DFT results

HfZrO4 in Pc, #7, Ga_{Hf}–Ta_{Hf} pair, polar orthorhombic phase, Hf and Zr in alternate (001) planes, charge -1, spin 1/2, about C1 symmetry, nucleus: Hf with 7 O at 2.04 to 2.26 Å, 3.77 Å from the atom with the most spin / r²SCAN on HSE06 geometries (remark: hardly checked against measurements for such a metal; the isotropic part lacks core polarization) / A_iso(¹⁷⁷Hf) 2.38 MHz / axial part (A∥ − A_iso)/2 of the ¹⁷⁷Hf hyperfine tensor 0.42 MHz
clean NiSi(010) surface (indexed in Pnma with b as the shortest axis), C atom (bonded to 3 H and N; one of 6 alike) of intact adsorbed ZrCp(NMe2)3, coverage 0.44 per nm² / r²SCAN ΔSCF on r²SCAN+rVV10 geometries (remark: its lab check passed, but had no case like this; the thin slab distorts; the surface is metastable, as it has a lower form; partly dissociated, with a bond stretched by over 18%; a charge-transfer final state, so the main line may lie higher) / binding energy of the C 1s photoemission line (zero at the Fermi level, calibrated using one measured line) 286.09 eV
CaF2 in Fm-3m, vacancy of F next to a vacancy of F, in its lowest form at each charge / HSE06 (remark: a doubtful electronic state; not checked against measurements) / defect relaxation volume for q = 0 2.7 Å³ / minimum dE_f/dε over defect orientations for biaxial tensile strain in the (001) plane, charge state 0 -42 meV/% / maximum dE_f/dε over defect orientations for biaxial tensile strain in the (001) plane, charge state 0 -11 meV/% / minimum ∂E_form/∂ε over orientations, uniaxial tension along [110] with lateral relaxation, charge state 0 -19 meV/% / maximum ∂E_form/∂ε over orientations, uniaxial tension along [110] with lateral relaxation, charge state 0 -3 meV/%
tetragonal GaAlSb2 in P-4m2, #115, Ge_{Sb} defect, an ordered alloy, with the pure elements as reservoirs / HSE06 (remark: not checked against measurements) / energy of defect formation with the Fermi level at the gap centre 0.58 eV / stable charge state q at midgap EF -1 e / formation energy (charge -1, Fermi level at VBM) 1.12 eV